Computed values

When AsGa₄N₂P (No. 6) ((1,1) superlattice) is calculated with DFT (PBEsol), the mass per unit volume is 5.437 g/cm3, the mean nearest-neighbour (NN) spacing is 2.068 Å, the lattice constant a is 5.751 Å, the b-axis lattice constant is 3.506 Å, the unit-cell edge length c is 6.253 Å and the β (conventional cell) is 90.04 degrees.